When the Ca-Mg-Cu compound Ca3MgCu2 [P4/mmm] (biaxially strained by +1% in the (100) plane, cell otherwise fixed) is calculated with PBEsol, the density of states within about 0.2 eV of the Fermi level is 0.829 states/eV per atom, the energy relative to the unstrained cell is 1.239 meV/atom and the mean in-plane stress, positive in tension is 0.749 GPa.

When BeCdZn2Te4 [Cm] is calculated with GLLB-SC, the mean electron mass is 0.13 m_e.